Computed values

DFT (PBEsol) gives Fe1 Ni7 (P-6m2) a lowest optical phonon at the zone centre (negative if imaginary) of 137.5 cm⁻¹.

MACE-MPA-0 (machine-learned potential) gives Ir5 Ni1 Se8 (F-43m) a lowest optical phonon at the zone centre (negative if imaginary) of 70.36 cm⁻¹.